* In4AlN5 (R3m): r2SCAN meta-GGA (remark: without LO-TO splitting) maximum zone-center phonon frequency (no LO-TO splitting) 761 cm-1
* HfCo2Ga (Fm-3m, No. 225), under uniaxial strain of -2% in the [111] direction: DFT (PBEsol) (remark: without LO-TO splitting) maximum zone-center phonon frequency (no LO-TO splitting) 237 cm-1
* AgAcPH (P4/nmm, No. 129), [100], [001] shear strain component = +3.6%: DFT (PBEsol) (remark: without LO-TO splitting) maximum zone-center phonon frequency (no LO-TO splitting) 923 cm-1
* Sn2GePb9 (P3m1, No. 156): DFT-LDA (remark: without LO-TO splitting) maximum zone-center phonon frequency (no LO-TO splitting) 182 cm-1
* NbZrCN (Pmm2): HSE06 hybrid DFT (remark: without LO-TO splitting) maximum zone-center phonon frequency (no LO-TO splitting) 745 cm-1
* YGaN2 (P2/m, No. 10), constrained to the ScGaN2 lattice: DFT (PBEsol) (remark: without LO-TO splitting) maximum zone-center phonon frequency (no LO-TO splitting) 828 cm-1
* epsilon-Cu3Sn (Pmmn), -3.6% biaxial strain in the (010) plane: r2SCAN meta-GGA (remark: without LO-TO splitting) maximum zone-center phonon frequency (no LO-TO splitting) 246 cm-1
* LiFeF6 (P312, No. 149): DFT (PBEsol) (remark: without LO-TO splitting) maximum zone-center phonon frequency (no LO-TO splitting) 665 cm-1
* GaRhF6 (R-3): DFT (PBEsol) (remark: without LO-TO splitting) maximum zone-center phonon frequency (no LO-TO splitting) 615 cm-1
* AlSbO4 (aluminium antimonate) (P2/c, No. 13): DFT (PBEsol) (remark: without LO-TO splitting) maximum zone-center phonon frequency (no LO-TO splitting) 773 cm-1
* ordered Ga0.5Al0.5Sb (Pmm2, No. 25): r2SCAN meta-GGA (remark: without LO-TO splitting) maximum zone-center phonon frequency (no LO-TO splitting) 330 cm-1
* ordered Cd0.25Zn0.75S0.75Te0.25 (P3m1, No. 156), under uniaxial strain of +1.5% in the [1-100] direction: PET-MAD-S 1.6 (machine-learned potential) (remark: without LO-TO splitting) maximum zone-center phonon frequency (no LO-TO splitting) 330 cm-1
* LaAu5 (P4/mmm, No. 123): DFT (PBEsol) (remark: without LO-TO splitting) maximum zone-center phonon frequency (no LO-TO splitting) 132 cm-1
* ordered Mg0.5Zn0.5In2O4 (F-43m, No. 216), under uniaxial strain of -1.5% in the [111] direction: r2SCAN meta-GGA (remark: without LO-TO splitting) maximum zone-center phonon frequency (no LO-TO splitting) 602 cm-1
* ordered Mg0.75Hg0.25Se (Cmmm, No. 65): r2SCAN meta-GGA (remark: without LO-TO splitting) maximum zone-center phonon frequency (no LO-TO splitting) 298 cm-1
* CaCu4P2 (R-3m, No. 166), -0.5% isotropic strain within the (0001) plane: DFT (PBEsol) (remark: without LO-TO splitting) maximum zone-center phonon frequency (no LO-TO splitting) 300 cm-1
* CoNiCuAl2 (P3m1, No. 156), [0001], [1-100] shear strain component = +1.5%: PET-OMat-S (machine-learned potential) (remark: without LO-TO splitting) maximum zone-center phonon frequency (no LO-TO splitting) 394 cm-1
* Sc3Ni2Zn (P4/mmm, No. 123), +1.2% isotropic strain within the (100) plane: HSE06 hybrid DFT (remark: without LO-TO splitting) maximum zone-center phonon frequency (no LO-TO splitting) 262 cm-1
* Sr2Cu2CdO2Se2 (I4/mmm, No. 139): r2SCAN meta-GGA (remark: without LO-TO splitting) maximum zone-center phonon frequency (no LO-TO splitting) 611 cm-1
* NiAu2Zn (Fm-3m, No. 225): PET-OMat-S (machine-learned potential) (remark: without LO-TO splitting) maximum zone-center phonon frequency (no LO-TO splitting) 168 cm-1
* B3AlNSb3 (R3m): DFT (PBEsol) (remark: without LO-TO splitting) maximum zone-center phonon frequency (no LO-TO splitting) 780 cm-1
* WMoRhPt (Pmmm, No. 47): r2SCAN meta-GGA (remark: without LO-TO splitting) maximum zone-center phonon frequency (no LO-TO splitting) 214 cm-1
* TiBiS2 (P-6m2), on the lattice of TiBiSe2: PET-OMat-S (machine-learned potential) (remark: without LO-TO splitting) maximum zone-center phonon frequency (no LO-TO splitting) 335 cm-1
* In3GaPSb3 (R3m), at 1.5 GPa: DFT (PBEsol) (remark: without LO-TO splitting) maximum zone-center phonon frequency (no LO-TO splitting) 306 cm-1